{"formula": "Zr5Nb", "sg": "Cmmm", "xc": "r²SCAN", "average Bader volume of Zr [Å³]": 21.7, "average Bader volume of Nb [Å³]": 25.5}